Formula, Space group, Case, Method, Remark, Result
intermetallic MgSc₇, P6̄m2, -, LDA, -, "near-Fermi-level density of states (DOS, window half-width ≈ 0.4 eV) 1.654 states/eV per atom"
intermetallic Pt₂Al₃, P3̄m1, "neutral antisite aluminum on the platinum sublattice, 30-atom cell, Al-rich", GGA-PBE, doubtful: it includes the strain energy of another functional's geometry, defect formation energy 0.5 eV
CdHgSb₂S₄Cl₂, Pmn2₁, -, PET-OMat-S+D3(BJ) (machine-learned potential), -, E_form -0.6 eV per atom
Cd₂AsI, R3m, "(112̄0) facet, 6.7 Å film", GGA-PBE, -, computed band gap 1.5 eV
Na₂ZnS₂ (sodium zinc sulfide), Ibam, "neutral antisite zinc on the sodium sublattice, 30-atom cell, from the pure elements", GGA-PBE, -, defect formation energy 2.6 eV
NaLiAsPN4, I-4, -, GGA-PBE, doubtful: it includes the strain energy of another functional's geometry, E_form -0.3 eV per atom
Mg4S2SeTe, Imma, "As substituting for S (site 1 of 2), 1 in 8", revTPSS, doubtful, net spin magnetisation per cell 0.222 μB; largest atomic spin magnetic moment 0.065 μB
CaAl₂Si₂ (calcium aluminum silicide), P3̄m1, "(112̄0) facet, 6.2 Å film", PBE+D4, -, work function 4.2 eV
TaNbW₂S₈ (tantalum niobium tungsten sulfide), -, "iodine atom occupying a sulfur lattice site (next to 1 Nb, 1 Ta and 1 W) in a sheet, 1 in 24", r2SCAN+SOC, doubtful: it includes the strain energy of another functional's geometry, substitutional energy 0.7 eV
ZrSSe, Cm, "sheet, 1 layer", MACE-MPA-0 (machine-learned potential), doubtful: it includes the strain energy of another functional's geometry, E_form -1.4 eV per atom
LiOH, P4/nmm, -, HSE06@PBE, -, computed band gap 6.2 eV
CdSnAs₂ (cadmium tin arsenide), R3̄m, -, GGA-PBEsol, -, "near-Fermi-level density of states (DOS, window half-width ≈ 0.2 eV) 0.540 states/eV per atom; avg. Fermi velocity vF 7.977 10⁵ m/s"
MoO2, Fd-3m, "(001) surface, 8.1 Å film", GGA-PBEsol, -, surface energy per unit area 0.0 J/m²
trirutile Li₂TiF₆, -, "(001) facet, 13.4 Å film", GGA-PBEsol, -, electron affinity 3.6 eV
SrCaO2, R-3m, "P substituting for O, 1 in 14", r²SCAN, -, substitutional energy 6.8 eV
NbOI₂, C2, -, PBE+D3(BJ), -, computed minimum direct energy gap 0.747 eV